Simulation summary

monoclinic Bi4P4Te3S (space group Pm) / DFT-r2SCAN (remark: doubtful: it includes the strain energy of another functional's geometry) / formation energy referenced to the Pnma phases of BiPTe and BiPS 12.85 meV/atom